DFT results

Calculations on cubic NiPd in Pm3̄m (at 1.5 GPa) with PBEsol+SOC yield a mean density of states in a window of roughly ±0.2 eV centred on EF of 1.517 states/eV per atom, a Fermi-surface average of vF of 2.441 10⁵ m/s and a max. atomic spin moment ms of 0.693 μB.
With SCAN, we obtain for α-tungsten diphosphide (+2.4% uniaxial strain along [001], other dimensions held) a mean density of states in a window of roughly ±0.2 eV centred on EF of 0.238 states/eV per atom.
With LDA, we obtain for orthorhombic Ru₃Co in Pmm2 (on the lattice of Ru3Pt) a mean density of states in a window of roughly ±0.2 eV centred on EF of 1.207 states/eV per atom, a Fermi-surface average of vF of 3.227 10⁵ m/s, a spin polarisation near the Fermi level of 3.37 % and a max. atomic spin moment ms of 0.383 μB.
Calculations on Hf3TiB4 in Cmmm (at 6 GPa) with r²SCAN yield a mean density of states in a window of roughly ±0.2 eV centred on EF of 0.480 states/eV per atom.